Calculated properties

ZnO, substitutional carbon on the oxygen site (C$_{\mathrm{O}}$), spin-polarized, total moment 0 μB at charge state +4 and 1 μB at charge state +3; HSE06 (remark: the same atoms are lower as another defect; one charge is never the lowest (negative U); an unsure charge correction; such barriers missed their lab check, and real ones can be far lower); classical barrier to hole trapping by the defect in charge state +3, from configuration-coordinate curves: 0.01 eV
fluorinated monoclinic ZrO2(-111), with 18.0 F per nm², band of the Zr-F stretch of F bonded to two Zr (mixed with the antisymmetric Zr-F stretch of F bonded to three Zr; the lower in wavenumber of 2 such; 3 modes per cell), lateral cell size 1.3 nm²; rev-vdW-DF2 (remark: not checked against measurements; less sure, as it couples to atoms that were held); per-cell infrared absorption intensity for light polarized normal to the surface: 2.5 km/mol
(0001)-oriented β-Si$_3$N$_4$ with 6.0 NH$_2$ and 6.0 NH surface species per nm², band of the symmetric N-H stretch of NH2 bonded to Hf (one mode per cell) at the reacting site before the step N-Hf(NH2)(NEtMe)2* + NH3 → N-Hf(NH2)2(NEtMe)* + HNEtMe (earlier: Hf(NEtMe)4 binds at N-H and loses NEtMe as HNEtMe, then NH3 replaces the grafted group's NEtMe with NH2, releasing HNEtMe), lateral cell size 1.5 nm²; rev-vdW-DF2; average length of the stretching bonds: 1.023 Å
the reaction MoOCl3* → MoOCl2* + Cl* on Mo(110) precovered with 23.2 B per nm², 1.12 nm² cell; harmonic transition-state theory on r²SCAN+rVV10//rev-vdW-DF2 (remark: the same calculation in rev-vdW-DF2 missed its lab check on clean surfaces' barriers; may be too fast, as any rise to the separated fragments isn't counted); log10 k$_{fwd}$ (s⁻¹) at 200 °C: 8.9; log10 k$_{fwd}$ (s⁻¹) at 300 °C: 9.6; log10 k$_{fwd}$ (s⁻¹) at 400 °C: 10.0; log10 of the reactive sticking coefficient at 300 °C: 0.0
splitting of surface-bound CH$_3$CH$_2$I into surface-bound C$_2$H$_5$ and I on the rhodium (111) surface already carrying 1.9 ethylcyclopentadienyl ligands per square nanometer, simulation cell of 1.57 nm² in the surface plane; rev-vdW-DF2 (remark: this method missed its lab check on clean surfaces' barriers); transition-state energy relative to the adsorbed reactant: 0.36 eV; activation barrier for the back reaction starting from separately adsorbed products: 1.58 eV
a-Si$_4$O$_5$N$_2$, one H2O molecule, at one cell's bottleneck, in a ring of 7 Si, 3 N and 4 O atoms, centred 2.07 Å from the nearest atom of the undisturbed glass, closest contact H to O 1.73 Å, at the transition state; r²SCAN+rVV10 (remark: a learned potential made the glass; for the intact gas, which may also react with the glass; a lower path may be missing); highest harmonic normal-mode frequency of the gas species with the glass network fixed: 3670 cm-1; 2nd highest guest harmonic frequency in the frozen-host approximation: 3590 cm-1; 3rd highest harmonic eigenfrequency of the guest with the glass immobilised: 1670 cm-1; guest harm. vib. freq. (4th highest, glass fixed): 730 cm-1; guest harm. vib. freq. (5th highest, glass fixed): 660 cm-1; guest harm. vib. freq. (6th highest, glass fixed): 430 cm-1
free-standing (100) slab of antipolar orthorhombic (Pbca) Hf$_{0.5}$Zr$_{0.5}$O$_2$ with 6 cation layers, cations ordered in alternating Hf and Zr planes, 2 H$_2$O added to each face of the 27 Å² surface cell, Miller indices for a 10.0 × 5.2 × 5.1 Å cell; LDA on r²SCAN+rVV10 geometries (remark: the same calculation in r2SCAN+rVV10 missed its lab check; the bare film is only metastable); total-energy change on adsorption per H$_2$O added to the pristine slab (negative if stabilizing): -2.061 eV
lone Ag adatom on stepped Re(0001) at the B step (triangular microfacet); transition-state theory on PBEsol with r²SCAN+rVV10's prefactor (remark: the same calculation in r2SCAN+rVV10 missed its lab check on barriers); step-edge diffusion hop rate per path along the lower side of the step at 25 °C: 160000 s⁻¹; step-edge diffusion hop rate per path along the lower side of the step at 100 °C: 3.9e+06 s⁻¹; step-edge diffusion hop rate per path along the lower side of the step at 250 °C: 1.5e+08 s⁻¹; step-edge diffusion hop rate per path along the lower side of the step at 400 °C: 1.1e+09 s⁻¹
an intermediate of the gas-phase silylation Ti(N(CH3)2)4 + SiH2Cl2 → Ti(N(CH3)2)3(SiHCl2) + HN(CH3)2, singlet, whose only reacting bonds are the old Ti-N and the new H-N; ωB97X-D3(BJ); r_H–N (bond formed during the reaction): 1.08 Å; H-N MBO (bond formed on reaction): 0.71
Cl-covered Au(100) at a coverage of 0.7 Cl atoms/nm², starting from the clean surface, reaction HCl(g) → Cl(surface) + 1/2 H2(g), lateral cell area of 1.34 nm²; RPBE//r²SCAN+rVV10 (remark: r2SCAN+rVV10 missed its lab check); average reaction energy from zero to this coverage: 0.02 eV
Si, boron–gold defect pair (B$_{\mathrm{Si}}$–Au$_{\mathrm{Si}}$), ground-state configuration in each charge state; HSE06 (remark: the spin is unsure; the pair may not be bound); lowest of the three principal elastic dipole components, charge -1, Fermi level pinned to the VBM (positive = lattice dilation): -9.0 eV; intermediate principal double-force moment of the defect (elastic dipole, positive = expansive), charge -1, Fermi level at the top of the valence band: -9.0 eV; largest eigenvalue of the defect force-dipole tensor at charge -1, with the Fermi level at the valence band edge (positive when the defect expands the lattice): -6.6 eV
gaseous Mn(iPr-amd)2, name: bis(N,N'-diisopropylacetamidinato)manganese; binary-encounter-Bethe (BEB) theory on G0W0 levels//ωB97X-D3(BJ) (remark: not checked against measurements); maximum total electron-impact ionization cross section: 60.1 Å²; electron energy at the ionization cross section maximum: 74 eV
uncoated rutile-phase SnO$_2$(110), ordered monolayer of the phosphonic acid C11H25O3P (R-PO(OH)2 → RPO3H* + H*, R = undecyl, H* on a surface anion), 2.33 molecules/nm², 1 per cell; r²SCAN+rVV10 on rev-vdW-DF2 geometries (remark: not checked against measurements; sensitive to the slab's thickness; protons moved, so the layer isn't quite the equation's product); energy of reaction per attached molecule starting from the unfunctionalised substrate and the gas (negative if downhill): -5.03 eV
tetragonal (P42/nmc) phase of ZrO$_2$ with cation-site V on 3.12% of cation sites and anion-site N on 1.56% of anion sites, 0 GPa, Zr$_{31}$VO$_{63}$N quasirandom supercell, single configuration; LDA (remark: the same calculation in r2SCAN+rVV10 missed its lab check); direction-averaged clamped-strain static permittivity: 37.4; lowest principal clamped static permittivity ε^S: 22.2; second-largest principal static permittivity at constant strain: 44.6; largest eigenvalue of the static dielectric tensor at fixed strain: 45.5
anatase (TiO$_2$), substitutional cobalt on the titanium site (Co$_{\mathrm{Ti}}$), total magnetic moment 3 μB for q = 0 and 4 μB for q = -1, metastable configuration at q = 0; DD-r²SCAN (remark: the same atoms are lower as another defect; the host itself traps this carrier about as well); ε(0/-1) − E$_v$: 1.04 eV; E$_c$ − ε(0/-1): 2.93 eV
amorphous-phase SiO$_2$, θ(F) = 4.1 nm⁻², etch step (*O)3SiF + Cl(g) → (*O)2SiClF + *O• (Cl• breaking the Si-O back bond, from the Si side), initial first coordination shell of one Si: F at 1.56 Å and O at 1.61, 1.62, 1.63 Å, in-plane cell area 1.45 nm²; HSE06-D3(BJ)//r²SCAN+rVV10 with a CCSD(T) cluster correction (remark: this method missed its lab check on barriers; one patch of a glass that a learned potential made; one site of one small amorphous model; semilocal DFT tends to lower or remove radicals' barriers; the surface is metastable, as it has a lower form); activation barrier relative to the adsorbed state: 1.60 eV; energy barrier of the back reaction from an intermediate: 0.57 eV; overall energy barrier (largest energy rise from any state to any later state): 1.60 eV
amorphous In-Ga-Zn-O (In:Ga:Zn = 2:3:1), O atom (bonded to 2 Ga and 1 Zn at 1.81 to 2.11 Å), quenched, defect-free, sample ID 3; r²SCAN with semicore states (remark: such values missed their lab check; a learned potential made the glass); electric quadrupole coupling constant C_Q of the O-17 nucleus: -4.26 MHz
monoclinic HfO2 (space group P21/c), La on Hf's site next to Sn on Hf's site, charge 0, spin 1/2, about C1 symmetry, nucleus: Hf with 7 O at 2.02 to 2.30 Å, 2.16 Å from the atom with the most spin; HSE06 (remark: the isotropic part lacks core polarization); isotropic hyperfine coupling constant of ¹⁷⁷Hf: -8.96 MHz; ¹⁷⁷Hf anisotropic hyperfine parameter b (A∥ = a + 2b): 1.12 MHz
sapphire (Al$_2$O$_3$), vacancy–magnesium defect pair (V$_{\mathrm{O}}$–Mg$_{\mathrm{Al}}$), spin-polarized, total moment 1 μB at charge state 0 and 0 μB at charge state -1; DD-r²SCAN; ε(0/-1) − E$_v$: 5.88 eV; E$_c$ − ε(0/-1): 4.27 eV
an O vacancy with added 2 H near the interface of amorphous Al2O3 on β-Ga2O3(-201), 3.3 Å into the β-Ga2O3 from interface 1; r²SCAN (remark: one site in one model; not checked against measurements); total detachment energy of 2 H to free atoms at unchanged charge state +1: 3.84 eV; total detachment energy of 2 H to free atoms at unchanged charge state 0: 4.07 eV
Si diffusion along the Σ11 (332)[1-10] symmetric tilt grain boundary in bcc W; RPBE (remark: the same calculation in r2SCAN missed its lab check); substitutional silicon energy relative to the most stable silicon state there: 0.00 eV; ΔE(Si_W–V_W) vs. the lowest-energy Si configuration there: 1.29 eV; E(Si interstitial or interstitialcy) − E(most stable Si state there): 0.50 eV
clean tetragonal W$_2$N(001) with the β-Mo$_2$N structure, ordered monolayer of the thiol C18H38S (R-SH → RS* + ½ H2, R = octadecyl), 3.64 molecules/nm², 2 per cell; BEEF-vdW on rev-vdW-DF2 geometries (remark: this kind of calculation missed its lab check; such changes were mostly too negative); WF shift vs. uncoated substrate: -0.57 eV
cubic BN (space group F$\bar{4}$3m), substitutional iron on the boron site (Fe$_{\mathrm{B}}$), charge 0, spin 5/2, about Td symmetry, nucleus: N with 3 B at 1.53 Å and 1 Fe at 1.81 Å, 1.81 Å from the atom with the most spin, mean of 4 alike; r²SCAN on HSE06 geometries (remark: in a test radical the isotropic part was over 25% off the all-electron value); isotropic hyperfine parameter A$_{iso}$ of ¹⁴N: 2.90 MHz; dipolar hyperfine coupling T of ¹⁴N (A∥ = A$_{iso}$ + 2T): 1.89 MHz
oxidation of the Si–Ge bond in the SiGe cluster model Si(GeH$_3$)(OH)$_2$-GeH$_3$ by H$_2$O$_2$ in aqueous solution, 1 further explicit water, etchant at 1 mol/L, an alternative to the lowest path found, one-step oxidation; ωB97M-V/SMD//B3LYP-D4 (remark: this method missed its lab check; ωB97M-V's barriers for Ge and SiGe are far above those from measured etch rates); Gibbs free energy of activation ΔG‡ at 25 °C for the greatest climb from the reactants or any previously reached minimum: 120.0 kJ/mol